DFT results

When YbCs2Cl4 in I4/mmm, tetragonal (P = 4.5 GPa) is calculated with N12 (remark: without LO-TO splitting), the highest zone-center phonon is 323 cm⁻¹.

When LaSc2In2N5 in C2/m is calculated with DFT (LDA), the theoretical smallest direct gap is 1.455 eV.

We ran rVV10 on Ag2ZrCl6 in R-3 and found that its shear modulus (Hill average) is 6.45 GPa, its Young's modulus (Hill average) is 17.74 GPa, its elastic constant C11 is 33.19 GPa, its elastic constant C12 is 22.54 GPa and its elastic constant C13 is 16.97 GPa.

When ZnZr2 in I4/mmm, tetragonal is calculated with mTASK, the density of states within about 0.2 eV of the Fermi level is 0.801 states/eV per atom and the mean Fermi velocity is 3.816 10⁵ m/s.

When SrKSb in F-43m, cubic is calculated with DFT-PBEsol, the formation energy is -0.7 eV per atom.

When Al6PdLu2 in P-3m1, trigonal is calculated with rSCAN, the theoretical band gap is 0.0 eV.

We ran DFT (r2SCAN) on SnInNi in I4/mmm, tetragonal and found that its volume is 19 Å³ per atom.

We ran Stillinger-Weber (force field) on Cd8S6SeTe in R3m, rhombohedral (uniaxial strain ∥ [0001]: -2%) and found that its lowest optical phonon at the zone centre (negative if imaginary) is 29.73 cm⁻¹.